First-principles data

Crystal  Space group  Case  Theory  Remark  Result
InGa5PAs5  #8  -  GFN1-xTB (tight binding)  -  Voigt–Reuss–Hill shear modulus 29.72 GPa; Hill-averaged Young's modulus 76.72 GPa; Poisson's ratio (Hill) 0.291; empirically estimated Vickers hardness 4.487 GPa; isotropic aggregate VP 4.474 km/s; transverse sound velocity vt of the polycrystalline aggregate 2.430 km/s
TaNb2WCo8  #160  FM ordering  LAK  -  DOS near EF (about ±0.4 eV) 0.876 states/eV per atom; DOS spin polarization near EF -20.80 %; maximum site-projected spin moment 1.856 μB
Na4BiVO6  C2/c  -  PBE+U  -  formation energy per atom -1.94 eV/atom
PbBi6Se10  #166  -  DFT (LDA)  -  volume 27.9 Å^3/atom
Ga5AlN3Sb3  #6  (010)-plane biaxial strain: +2%  SCAN  -  computed band-gap energy 0.00 eV
Ag  Fm-3m  +3.6% uniaxial strain along [110], other dimensions held  SCC-DFTB (tight binding)  doubtful: the differences between the cells may be largely numerical noise or rounding  DOS near EF (about ±0.2 eV) 0.347 states/eV per atom; mean magnitude of the group velocity on the Fermi surface 11.54 10⁵ m/s
NaTl-type LiCd  #227  -  DFT-PBEsol  without LO-TO splitting  maximum zone-center phonon frequency (no LO-TO splitting) 339 cm⁻¹
Cd6SeS2Te3  #157  -  DFT-PBE  doubtful: the gap is so narrow that the bands may be crossed or inverted  computed smallest valence-to-conduction band gap at the same k-point 0.116 eV